| Formula | Space group | Functional | Result |
|---|---|---|---|
| SnSi5C6 | C222, No. 21 | GFN1-xTB (tight binding) | orientationally averaged effective hole mass (harmonic average) 0.799 m_0; shear modulus (VRH average) 122.7 GPa; Young's modulus E in the Hill approximation 304.4 GPa; Poisson's ratio (Voigt–Reuss–Hill average) 0.240; Vickers hardness (empirical model) 18.53 GPa |
| Hf2N2Se | P63/mmc | r2SCAN meta-GGA | ε(0) 21 |